Calculated properties

[r2SCAN] CaPt4Tl (space group F-43m, No. 216): position of the reflectivity dip = 510 nm, reflectance R(λ_dip) = 54 %
[r2SCAN] La2MgAg (space group P4/mmm, No. 123): CIELAB lightness L* = 79, redness (a*) = 0.00, CIELAB b* (+ yellow, − blue) = 4, C* value in CIELAB color space = 4
[r2SCAN] La3ZnIn2 (space group P4/mmm): unscreened free-carrier plasma energy ħω_p = 3.21 eV, lowest bulk plasmon energy = 11.65 eV, localised surface plasmon Q factor (−ε1/ε2) for 633 nm light = 0.06, αs (opaque sample) = 40 %, light transmittance τv of a 10 nm layer = 19 %, width of the photon-energy range with hyperbolic dispersion = 0.00 eV
[HSE06] Ra2AcOsO6 (space group Fm-3m, No. 225): calculated smallest direct band-gap energy Eg,dir = 2.31 eV
[r2SCAN+rVV10] LaBr2F (space group P6_3/mmc, No. 194): magnitude of CQ(Br) = 14.5 MHz, Br NQR frequency ν_NQR (highest line) = 7.27 MHz, EFG Vzz (F) = -4.98 ×10²¹ V/m², EFG asymmetry parameter η at the F site = 0.00
[r2SCAN+rVV10 shifted to the HSE06 gap] K2LiAgTe2 (space group Ibam): static index of refraction (electronic only) = 2.30, high-frequency relative permittivity = 5.27, refractive index at a wavelength of 589 nm = 2.50, optical anisotropy Δn in the long-wavelength limit = 0.032, birefringence at a wavelength of 589 nm = 0.058, absorption threshold for vertical transitions at α = 1 μm⁻¹ = 2.51 eV
[r2SCAN] Y2CrAlC (space group P4/mmm): avg. Im ε_inter for λ from 800 to 2500 nm = 22
[r2SCAN+rVV10] BaPd4Bi12 (space group Im-3, No. 204): volume-normalised absorption cross-section of a small spherical particle in water over 400–700 nm = 15 μm²/μm³, volume-normalised absorption cross-section of a small spherical particle in water over 700–1350 nm = 3.9 μm²/μm³
[r2SCAN] Na3Tb2DyS6 (space group C2/m, No. 12): energy offset between the first and second valence bands = 0.00 eV
[r2SCAN] Cs8Ga11 (space group R-3c, No. 167): density of states at the Fermi level = 0.020 per eV per atom
[r2SCAN shifted to the HSE06 gap + spin-orbit coupling] K2PbCl4 (space group Pbam, No. 55): a-axis refractive index at 589 nm = 1.81, refractive index at 589 nm for light polarized along b = 1.84, index of refraction along c at a wavelength of 589 nm = 1.85
[r2SCAN] half-Heusler LiInGe (space group F-43m, No. 216): αs (opaque sample) = 52 %, light transmittance τv of a 10 nm layer = 24 %, avg. Im ε_inter for λ from 800 to 2500 nm = 9.4
[r2SCAN] Ta4NbRu (space group Cmmm, No. 65): shear modulus = 89.1 GPa, elastic modulus (E) = 236 GPa, Poisson ratio = 0.32, ρ = 14.9 g cm⁻³, B = 223 GPa, A^U = 0.15
[r2SCAN+rVV10] Rb2CaCdSb2 (space group Ibam, No. 72), Mössbauer signal from 121Sb nuclei: δ(Sb) relative to InSb = 0.91 mm/s, Sb quadrupole coupling constant = 7.97 mm/s, EFG Vzz (Sb) = -18.2 ×10²¹ V/m², EFG asymmetry parameter η at the Sb site = 0.57
[r2SCAN] NbPd4Au3 (space group I4/mmm, No. 139): Nb 4d orbital occupancy per atom = 4.0, centroid of the occupied Nb 4d PDOS (EF = 0) = -3.37 eV, Pd 4d orbital occupancy per atom = 9.3, centroid of the occupied Pd 4d PDOS (EF = 0) = -3.02 eV, Au 5d orbital occupancy per atom = 9.7, centroid of the occupied Au 5d PDOS (EF = 0) = -4.45 eV
[r2SCAN] TaCrP (space group P4/nmm, No. 129): EFG Vzz (Ta) = -20.4 ×10²¹ V/m², EFG asymmetry parameter η at the Ta site = 0.00, magnitude of CQ(Ta) = 1563 MHz, Ta NQR frequency ν_NQR (highest line) = 335 MHz, EFG Vzz (Cr) = 5.02 ×10²¹ V/m², EFG asymmetry parameter η at the Cr site = 0.00